First-principles data

HSE06 run on trigonal Mg3Y3RhCuZn [#143], La_Y center, 1/9 substitution finished: energy of substitution = 0.13 eV
PBEsol run on monoclinic Mg2HfZrN4 [#10], Y_Zr center, 1/4 substitution finished: energy of substitution = 2.14 eV
TM run on L21 MnCo2Al, Zn_Mn center, 1/8 substitution (remark: doubtful: it includes the strain energy of another functional's geometry) finished: energy of substitution = 1.02 eV
r2SCAN run on A15 niobium-three-tin [#223], Ti_Nb center, 1/24 substitution (remark: doubtful: the cells may differ in a second way, such as a distortion that only some of them made, so their differences needn't come from the stated change) finished: energy of substitution = -0.12 eV
HSE06 run on Y5S7 [C2/m], Br substituting for S (site 2 of 4), 1 in 21 finished: energy of substitution = 1.23 eV
SCAN+rVV10 run on tetragonal Y4SnBi2 [#122], Pb_Sn center, 1/4 substitution (remark: doubtful: it includes the strain energy of another functional's geometry) finished: energy of substitution = 0.10 eV
r2SCAN+D3(BJ)-ATM run on rhombohedral In2Al5P3As4 [#160], Sn_P center (next to 4 Al), 1/9 substitution finished: energy of substitution = 2.78 eV
HSE06 run on anti-ThCr2Si2-type La2BiO2, Hf_Bi center, 1/5 substitution (remark: doubtful: it includes the strain energy of another functional's geometry) finished: energy of substitution = 3.09 eV
PET-MAD-S 1.6 (machine-learned potential) run on HfCrSi [Pnma], Ta substituting for Hf, 1 in 8 finished: energy of substitution = 0.38 eV
HSE06 run on cubic AgSnBi [#216], Mg_Ag center, 1/8 substitution (remark: doubtful: it includes the strain energy of another functional's geometry) finished: energy of substitution = -0.38 eV
PET-OMat-S (machine-learned potential) run on trigonal IrRhNiAl3 [#156], Si_Al center (next to 3 Ir, 2 Ni and 3 Rh), 1/18 substitution finished: energy of substitution = 0.78 eV
r2SCAN+rVV10 run on monoclinic Ba2ZnO3 [#15], Na_Ba center (site 2 of 2), 1/8 substitution finished: energy of substitution = 4.27 eV
OFR2 run on tetragonal iron hemiboride (Fe2B) [#140], Pt_Fe center, 1/16 substitution (remark: doubtful: it includes the strain energy of another functional's geometry) finished: energy of substitution = 0.60 eV
MACE-MPA-0 (machine-learned potential) run on monoclinic ordered Cd0.8Hg0.2O [#12], S_O center (next to 6 Cd), 1/15 substitution finished: energy of substitution = 1.61 eV
r2SCAN+SOC run on trigonal SrPtIn [#157], Sn_In center, 1/9 substitution (remark: doubtful: it includes the strain energy of another functional's geometry) finished: energy of substitution = -0.09 eV
r2SCAN+SOC run on hexagonal Zr5Ga4 [#193], Na_Zr center (14-fold site), 1/20 substitution finished: energy of substitution = 1.99 eV
mBEEF run on tetragonal TaNbIn [#107], Pb_In center, 1/9 substitution (remark: doubtful: it includes the strain energy of another functional's geometry) finished: energy of substitution = 0.29 eV
optB86b-vdW run on TaIr [Pmma], Cu substituting for Ir (site 1 of 2), 1 in 12 (remark: doubtful: it includes the strain energy of another functional's geometry) finished: energy of substitution = 1.46 eV
r2SCAN+SOC run on A15 Ti3Pt, Lu_Pt center, 1/8 substitution finished: energy of substitution = 4.47 eV
r2SCAN run on monoclinic Ba2WO3F4 [#9], H_O center (site 2 of 3), 1/12 substitution finished: energy of substitution = 4.23 eV
r2SCAN+D3(BJ) run on monoclinic Ba2GeP2 [#14], Sn_Ge center, 1/8 substitution (remark: doubtful: it includes the strain energy of another functional's geometry) finished: energy of substitution = 0.33 eV
SevenNet-0 (machine-learned potential) run on D022 vanadium trialuminide [#139], Be_Al center (site 2 of 2), 1/27 substitution finished: energy of substitution = 0.61 eV
MS-B86bl run on hexagonal Sc4InGaN2 [#187], S_N center, 1/8 substitution finished: energy of substitution = 0.61 eV
r2SCAN run on tetragonal Mg2YPt9 [#123], Ag_Mg center, 1/4 substitution finished: energy of substitution = 2.66 eV